DFT results

Compound; Space group; Case; Theory; Remark; Result
(101) surface of α-cristobalite SiO₂ with a single-silanol density of 4.9 nm⁻²; -; "N atom (in C7H12HfNS; bonded to 2 C and Hf) of the adsorbed product of the step O-Hf(C5H5)(NMe2)2* + H2S → O-Hf(C5H5)(NMe2)(SH)* + HNMe2 (earlier: HfCp(NMe2)3 binds at O-H and loses NMe2 as HNMe2), θ = 0.61 nm⁻²"; HSE06 ΔSCF on r2SCAN+rVV10 geometries; "not checked against measurements; the product may have lower forms"; core-level N 1s binding-energy shift (relative to N bonded to 2 C and Hf in gaseous HfCp(NMe2)3) 0.48 eV
β-Si3N4; P63/m; B on Si's site next to P on Si's site, charge 0, atom: N with 1 P at 1.63 Å, 1 Si at 1.76 Å and 1 B at 1.77 Å, 1.6 Å from the defect; r2SCAN ΔSCF; such values missed their lab check; "core-level N 1s binding-energy shift (relative to the same site in the perfect crystal) 0.28 eV; core-level N 1s binding-energy shift (relative to the mean over N's sites in the perfect crystal) 0.38 eV; initial-state part of the N 1s shift (relative to the same site in the perfect crystal) 0.47 eV; final-state (screening) part of the N 1s shift (relative to the same site in the perfect crystal) -0.19 eV"
hydroxylated (1̄11) surface of monoclinic HfO₂ with 2.3 terminal and 2.3 bridging OH groups per nm²; -; "N atom (in C9H17HfN2O3; bonded to 2 C and Hf, and to Hf of the surface; one of 2 alike) of the adsorbed product of the step O-Hf(C5H5)(NMe2)2* + O3 → O-Hf(NMe2)2(C5H5O3)* (earlier: HfCp(NMe2)3 binds at O-H and loses NMe2 as HNMe2), θ = 0.76 nm⁻²"; HSE06 ΔSCF on r2SCAN+rVV10 geometries; "not checked against measurements; the product may have lower forms"; core-level N 1s binding-energy shift (relative to N bonded to 2 C and Hf in gaseous HfCp(NMe2)3) 0.18 eV